First-principles data

Task: estimate the rev-vdW-DF2 result for the reaction CH3OH* → CH3* + OH* on Ir(111) precovered with 1.9 (MeCp) per nm² (slab area 1.61 × 10⁻¹⁴ cm² per cell) (remark: this method missed its lab check on clean surfaces' barriers; it binds differently on the clean surface; the clean surface's cell may differ in width).
Answer: ΔE_TS relative to the clean surface (gas-phase reference for both) -0.09 eV